Simulation summary

At the PBEsol level, the (001) surface of Cu3Nb2O8 in P-1 shows a surface energy σ of 0.6 J/m^2.
At the r2SCAN level, a (0 1 0) slab of Ca$_{16}$CoSi$_7$O$_{32}$ in P1, No. 1 shows a surface energy σ of 1.0 J/m^2.
At the r2SCAN level, a (2 0 1) slab of Pd$_5$HgSb in P4/mmm, No. 123 shows a surface energy σ of 1.3 J/m^2.
According to r²SCAN+rVV10, a (10$\bar{1}$0) slab of Th$_3$Pd$_4$ in R$\bar{3}$, No. 148 has a surface energy σ of 1.5 J/m^2.